Simulation summary

We ran strained cells' levels (r²SCAN, without spin-orbit coupling) on ordered Mg0.5Cd0.5Sb2 (#5) and found that its electron deformation potential is 2.1 eV. When Sn4As3Se (#139) is calculated with DFT-PBEsol, the average volume per atom is 23.9 Å^3/atom. We ran DFT-r2SCAN on barium strontium oxide (Ba4SrO4) (#166) and found that its ΔHf is -2.44 eV/atom. We ran r²SCAN+rVV10 on ordered SiTe0.5S0.5 (#9) and found that its average volume per atom is 26.2 Å^3/atom.